Calculated properties

CdPt3O6 in Cmmm | DFT-LDA (remark: doubtful: it includes the strain energy of another functional's geometry) | energy of formation -1.0 eV/atom
Ga₂Si₂O₇ in C2/m, no. 12 | PBEsol+D3(BJ) (remark: doubtful: it includes the strain energy of another functional's geometry) | energy of formation -2.4 eV/atom
Al₃BN₂Sb₂ in P3m1, no. 156 | rMS-RPBEl | energy of formation -0.2 eV/atom
TaZr₃Ti₂N₆ in P3̄m1, no. 164 | vdW-DF-cx (remark: doubtful: it includes the strain energy of another functional's geometry) | energy of formation -2.0 eV/atom
ScHfAl4 in F-43m | MS1 | energy of formation -0.5 eV/atom
KRbLaYS₄ in P2/m, no. 10 | DFT-LDA | energy of formation -2.0 eV/atom
Cs₂PtI₂Br₂ in Pmm2, no. 25 | SevenNet-0 (machine-learned potential) | energy of formation -1.2 eV/atom
TiNb₂C₂ in Immm, no. 71 | r2SCAN+SOC | energy of formation -0.7 eV/atom
ScHfTaO6 in P42nm | TM (remark: doubtful: it includes the strain energy of another functional's geometry) | energy of formation -3.3 eV/atom
InGa5BAs7 in R3m | vdW-DF2 (remark: doubtful: it includes the strain energy of another functional's geometry) | energy of formation -0.1 eV/atom
LaGaIn₂O₆ in R3̄, no. 148 | SevenNet-l3i5 (machine-learned potential) | energy of formation -2.0 eV/atom
CaLaPd₂As₂ in P3̄m1, no. 164 | SevenNet-0 (machine-learned potential) | energy of formation -1.1 eV/atom
YLuNb2O8 in Cm | DFT (PBEsol) | energy of formation -3.1 eV/atom
MgPb₂SnSeS₃ in Pm, no. 6 | DFT (PBEsol) | energy of formation -0.7 eV/atom
Ti₃TaC in Pm3̄m, no. 221 | RPA@r2SCAN | energy of formation -0.2 eV/atom
PbCuAgGeS₃Se in P1, no. 1 | DFT (PBEsol) | energy of formation -0.3 eV/atom